{"compound": "cubic PtCu3", "space_group": "Pm-3m", "system": "cleavage along the (111) plane, AuCu₃-type structure, d = 2.13 Å at the cleavage plane, both halves Cu+Pt-terminated", "method": "r2SCAN", "density of broken bonds [per nm²]": 51.1, "longitudinal elastic stiffness along the plane's normal [GPa]": 307}
{"compound": "tetragonal ZrAl3 (zirconium trialuminide)", "space_group": "I4/mmm", "system": "cleavage along the (110) plane, D0₂₃ structure, cleavage through one atomic plane with its atoms split between the two halves, Al outermost on both sides", "method": "r2SCAN", "remark": "this cut was chosen for its relaxed work, and a flat one may break fewer bonds", "density of broken bonds [per nm²]": 49.3}